Calculated properties

[DFT (r2SCAN)] Cu2HgGeSe2S2 (#5): relative mass loss Δm/m0 for the first Se removal step = 5.1 %
[DFT (r2SCAN)] Ag2MgSiSe3S (#8): relative mass loss Δm/m0 for the first Se removal step = 14.7 %